DFT results

crystal; system; functional; remark; result
cation-codoped polar orthorhombic HfO2 containing Lu (3.12% of cation sites) and Ta (3.12% of cation sites); stress-free, one quasi-random Hf30LuTaO64 cell, uniform polarization reversal with oxygen crossing the cation planes, through Pbcm; r2SCAN; "the same calculation in r2SCAN+rVV10 missed its lab check; real films switch at far lower fields"; "intrinsic coercive field from the maximum slope of the switching path, forward 19.5 MV/cm; Ec,int from the path's maximum slope, backward direction 19.8 MV/cm"
a-In-Ga-O (cation ratio In:Ga = 2:1); "In atom (bonded to 5 O; 3.95 Å from the defect) at interstitial H (charge -1; as H on metal; nearest metals In at 1.9 Å, In at 2.0 Å, In at 2.4 Å, Ga at 2.7 Å and Ga at 3.2 Å)"; HSE06 on r2SCAN geometries; "such values missed their lab check, which had only other elements; a learned potential made the glass; usually not the lowest form at this charge"; ¹¹⁵In quadrupolar coupling constant C_Q -283 MHz
pristine (001) facet of C54-type TiSi2; P atom (bonded to 3 H, and to Ti of the surface) of intact adsorbed PH3, coverage 0.64 per nm²; r2SCAN+rVV10; "the thin slab distorts; the surface is metastable, as it has a lower form; at best metastable, as a reacted form is lower"; "shortest P–H bond 1.41 Å; P-H bond length (max) 1.42 Å; d(P–Ti_surf) 2.58 Å; height above the topmost non-hydrogen atom of the adsorbate-free surface 2.5 Å"
gas-phase reaction Pd(MeCp)(allyl) → Pd(MeCp) + allyl; -; a collision-limit estimate on r2SCAN-D4//PBE0-D3(BJ); not checked against measurements; "upper-limit estimate of log10(k∞ / s⁻¹) at T = 200 °C -13.3; upper-limit estimate of log10(k∞ / s⁻¹) at T = 300 °C -7.4; upper-limit estimate of log10(k∞ / s⁻¹) at T = 400 °C -3.3"
w-AlN; magnesium-for-aluminum substitution (MgAl), charge 0, spin 1/2, about C3v symmetry, nucleus: Al with 4 N at 1.89 to 1.90 Å, 2.87 Å from the atom with the most spin; DD-PBE0 on HSE06 geometries; "rough, as it's sensitive to the k-mesh; the isotropic part lacks core polarization"; "²⁷Al Fermi contact coupling A_iso 8.12 MHz; b(²⁷Al) = (A∥ − A_iso)/2 0.43 MHz"
one Cs atom on free-standing monolayer 1H-WS2 with one S vacancy in the upper face; at the transition state for passing through; r2SCAN+rVV10; -; deformation energy of the sheet 8.92 eV
calcium- and silicon-codoped wurtzite AlN, with 16.7% and 16.7% of cation sites occupied, respectively; (0001) film at 0% biaxial strain, one quasi-random Al32Ca8Si8N48 cell, single domain; r2SCAN+rVV10; this method missed its lab check; d33,eff of a clamped film along the film normal 3.50 pm/V
amorphous In-Ga-Zn oxide (In:Ga:Zn = 1:3:6); "Zn atom (neighbours O at 1.88, 1.88, 2.11 and 2.25 Å; nearest metal Ga at 2.99 Å; 2.56 Å from the defect) at an O vacancy (charge +2; the missing O was bonded to 1 Ga and 2 Zn; nearest metals Ga at 1.8 Å, Zn at 2.6 Å, Zn at 3.0 Å, Zn at 3.3 Å and Zn at 3.5 Å)"; LAK ΔSCF on r2SCAN geometries; "not checked against measurements; a learned potential made the glass; includes a lasting rearrangement of the glass; without the cell's charged background, about 0.2 eV higher per unit of positive charge"; ΔBE(Zn 2p) relative to the Zn mean in the defect-free film 0.34 eV
gas-phase dissociative electron attachment e⁻ + MoCp(NH2) → Mo(NH2)⁻ + Cp; -; B2GP-PLYP-D3(BJ)//ωB97X-D3(BJ); not checked against measurements; thermochemical reaction threshold ΔE(0 K) 3.62 eV
gaseous CH2SiMe3⁺; singlet, rearranged, cation of: trimethylsilylmethyl radical; ωB97X-D3(BJ); -; Hirshfeld atomic charge of Si 0.61 e
gaseous ZrBr2⁻; doublet, anion of: zirconium dibromide; ωB97X-D3(BJ); a ground state's spin is unsure; "harmonic vibrational wavenumber (mode 1 of 4, in increasing order) 37 cm^-1; harmonic vibrational wavenumber (mode 2 of 4, in increasing order) 38 cm^-1; harmonic vibrational wavenumber (mode 3 of 4, in increasing order) 190 cm^-1; harmonic vibrational wavenumber (mode 4 of 4, in increasing order) 279 cm^-1"
amorphous multicomponent oxide with In, Ga and Zn cations in a mole ratio of 2:2:1; Ga atom (bonded to 4 O at 1.82 to 1.91 Å) (the lower in coupling of 2 such), defect-free, quenched sample 6; r2SCAN with semicore states; "such values missed their lab check; a learned potential made the glass"; C_Q(⁷¹Ga) 20.2 MHz